Computed values

rev-vdW-DF2 predicts that TiF$_{4}$ adsorbed on the Al-terminated (110) surface of γ-TiAl (remark: this method missed its lab check) has a ΔE$_{ads}$ (negative for stable adsorption) of -2.50 eV and a formation energy, ΔE$_{form}$, using solid Ti, HF gas and H$_{2}$ gas as references of -8.21 eV.
ωB97M-V/C-PCM//B3LYP-D4 predicts that the aqueous oxidation of the Si-Si bond of Si(SiH3)(SnH3)(OH)-SiH3 (a cluster model of SiGeSn) by peracetic acid (3 more waters included explicitly, 1 mol dm⁻³ etchant, oxidation proceeds stepwise) (remark: this method missed its lab check; the change with temperature is unreliable) has a log₁₀(k$_{TST}$/s⁻¹) per bond (80 °C, [etchant] = 1 M) of -2.6.
HSE06 hybrid DFT predicts that a substitutional Cr impurity at the Ga site (Cr$_{\mathrm{Ga}}$) in InGaZnO$_{4}$ (IGZO) [#10] (Ga and Zn ordered in rows, charge +1, spin 1, about Cs symmetry, nucleus: O with 1 Cr at 1.75 Å and 2 Zn at 2.04 Å, 1.75 Å from the atom with the most spin) has a spin-up minus spin-down p occupation in the atom's PAW sphere of -0.021 electrons.
LAK on r2SCAN geometries gives an In atom (neighbours O at 2.08, 2.12, 2.12, 2.18 and 2.23 Å; nearest metal Ga at 2.92 Å; 4.0 Å from the defect) at an O vacancy (charge +1; the missing O was bonded to 1 In, 1 Ga and 1 Zn; nearest metals In at 1.9 Å, Zn at 2.0 Å, Ga at 2.6 Å, Ga at 3.7 Å and Ga at 3.9 Å) in amorphous In-Ga-Zn oxide (In:Ga:Zn = 1:2:1) (remark: a learned potential made the glass; this form is never the stable one in HSE06) a s-orbital spin population in the atom's PAW sphere of 0.001 electrons, an on-site p spin magnetisation within the PAW radius of 0.000 electrons and a net spin of d character in the atom's projector augmented-wave sphere of 0.000 electrons.
PBE0-D3(BJ)//ωB97X-D3(BJ) predicts that the gas-phase dissociative electron attachment e⁻ + SiH3CH2SiH2Me → SiH3CH2SiHCH3⁻ + H (parent molecule: 1,3-disilabutane) (remark: not checked against measurements) has a thermochemical onset at 0 K of 2.61 eV.
r2SCAN meta-GGA predicts that the Mo-F pair (Mo on Cu's site and F on Cu's site) in Cu (copper) [#225] (108-atom host supercell) (remark: this method missed its lab check on indium's pairs in Cu and Ag) has a binding energy E$_{b}$ in the most energetically favorable arrangement identified (positive values indicate attraction) of 0.220 eV.
PBEsol on r2SCAN geometries gives slip by 1/6[11-2] on (111) in ZnTe [F-43m] (in the glide set, with 2×10²⁰ free holes per cm³) (remark: not checked against measurements) an unstable stacking energy, atoms relaxed only perpendicular to the fault plane of 621 mJ/m² and a generalised stacking fault energy at complete slip, with relaxation restricted to the normal direction of 20.9 mJ/m².
transition-state theory on r2SCAN+rVV10 predicts that the reaction Ru(EtCp)2 → Ru(EtCp)* + EtCp* (Ru(EtCp)2 = bis(ethylcyclopentadienyl)ruthenium) at a full inhibitor layer of butanal (bound by butanal → C4H7O* + ½ H2; 4.0 per nm²) on clean tungsten (110) surface (lateral cell area 1.48 nm², under 10 Pa of gas) (remark: not checked against measurements; from a constrained structure, not a true saddle; the inhibitors move aside, over an unknown barrier; with estimated vibrations) has a log10 of the first-order pre-exponential factor for reaction of the adsorbed species in s⁻¹ at 250 °C of 12.6 and a log10 of the rate constant from the adsorbed state in s⁻¹ at 250 °C of -39.9.
HSE06 ΔSCF on r2SCAN+rVV10 geometries gives a surface Zn atom (bonded to 3 O, and to Cl of the adsorbate; level with the adsorbate-free surface's top heavy atom; one of 2 alike) beside the adsorbed product of the step MoO2Cl2 → MoO2Cl* + Cl* on ZnO(10-10) (wurtzite, clean surface) (at a coverage of 0.75/nm²) (remark: its lab check passed, but had no case like this; the product may have lower forms) a ΔE$_{B}$(Zn 2p3/2) relative to the substrate line of 0.91 eV.
optB88-vdW//rev-vdW-DF2 predicts that the reaction dmpd* → CH3C(CH)CHC(CH2)CH3* + H* on Ru(10-15) (dmpd: 2,4-dimethylpentadienyl) (remark: not checked against measurements) has a reaction energy at infinite separation of the adsorbed species of 0.52 eV.
r2SCAN meta-GGA predicts that a Zn atom (bonded to 4 O; 1.74 Å from the defect) at an O vacancy (charge +2; the missing O was bonded to 1 In and 3 Zn; nearest metals Zn at 1.7 Å, In at 2.0 Å, Zn at 2.6 Å, Zn at 3.1 Å and Zn at 3.2 Å) in amorphous indium-zinc oxide (1:3 In:Zn) (remark: such values missed their lab check; a learned potential made the glass) has a ⁶⁷Zn quadrupolar coupling constant C_Q of 14.2 MHz and a quadrupole asymmetry parameter η of 0.61.
r2SCAN+rVV10 gives wurtzite AlN alloyed with Mg and V at 16.7% and 8.33% of the cation sites, respectively (relaxed lattice parameters and positions (zero stress), one Al$_{36}$Mg$_{8}$V$_{4}$N$_{48}$ SQS, no configurational averaging) (remark: this method missed its lab check) a square of the thickness-mode electromechanical coupling factor k$_{t}$ of 8.3 %.
harmonic transition-state theory on rev-vdW-DF2 predicts that the dissociation of adsorbed CCHCH$_{2}$CCCH$_{2}$CH$_{2}$CO into adsorbed CCHCHCCCH$_{2}$CH$_{2}$CO and H on Ir(211) (remark: this method missed its lab check on barriers) has a log₁₀ of the forward rate constant k$_{f}$ (s⁻¹) at 200 °C of 7.2, a log₁₀ of the forward rate constant k$_{f}$ (s⁻¹) at 300 °C of 8.2, a log₁₀ of the forward rate constant k$_{f}$ (s⁻¹) at 400 °C of 8.9 and a base-10 logarithm of the per-site reverse rate constant in s⁻¹ at 300 °C and unit coverages of 1.7.
rev-vdW-DF2 on r2SCAN+rVV10 geometries predicts that Ti/InSe monolayer with one upper-face Se monovacancy (one Ti atom, no substrate) (remark: the same calculation in r2SCAN+rVV10 missed its lab check) has an E$_{TS}$ − E$_{free}$ atom for penetration through the sheet of -3.05 eV and an energy relative to an adatom on the pristine sheet at the transition state for passing through of -0.96 eV.
r2SCAN meta-GGA gives an O atom (bonded to 1 In and 2 Zn; to 1 In and 3 Zn without the defect; 2.29 Å from the defect) at interstitial H (charge -1; as a hydroxyl; nearest metals Zn at 2.4 Å, Zn at 2.5 Å, In at 2.5 Å, Zn at 2.5 Å and In at 2.9 Å) in amorphous InGaZnO_x (In/Ga/Zn molar ratio 5/1/6) (remark: not checked against measurements; a learned potential made the glass; metals trap two of the electrons, and in HSE06 such forms are almost never as stable as charge +1; includes a lasting rearrangement of the glass; without the cell's charged background, about 0.2 eV higher per unit of positive charge; with the core hole its sign may differ) an initial-state ΔBE(O 1s) vs. the O mean in the defect-free film of 0.04 eV and an initial-state O 1s core-level shift (CLS) from the same atom's binding energy in the pristine structure of -0.38 eV.
TASK predicts that oxygen vacancy near the a-HfO$_{2}$/a-InGaZnO$_{4}$ interface (site with 1 Hf, 1 In and 1 Zn neighbors in amorphous InGaZnO$_{4}$, 0.7 Å away from interface 1) (remark: one site in one model; shallow levels aren't counted; a nearby site is lower; a lower state of another sort isn't counted; a lower structure may be missing) has an equilibrium charge state for E$_{F}$ = E$_{VBM}$ of a-InGaZnO$_{4}$ of 2 e and a stable charge state with the Fermi level at the conduction band minimum of a-InGaZnO$_{4}$ of 0.00 e.